Q: What does DFT-r2SCAN give for an O vacancy with added 2 F near the interface of amorphous HfO2 on amorphous SiO2 (5.5 Å into the amorphous HfO2 from interface 1) (remark: one site in one model; not checked against measurements)?
A: The binding energy relative to 2 separated F interstitials 4.7 Å deep in amorphous HfO2 (positive for binding), with the Fermi level at the a-HfO2 CBM is 0.07 eV.